DFT results

Calculations on CoAg2Cu2 (I4/mmm, #139) with PET-OMat-S (machine-learned potential) yield a bulk modulus B_0 of 121 GPa.
With GGA-PBEsol, we obtain for Ba5Sr3Ca2Zn2 (I4mm) (I4mm order with 53% unlike pairs) an isotropic aggregate V_S of 1.574 km/s and an elastic Debye temperature θ_D of 146.8 K.
With r²SCAN, we obtain for Tl2S5 (C2/m, #12) a formation energy from the elements of -0.12 eV/atom.
Calculations on Ru2Nb2C3 (C2/m) (+2% biaxial strain in the (010) plane) with PET-OMat-S (machine-learned potential) yield a mean atomic volume of 12.5 Å³ per atom.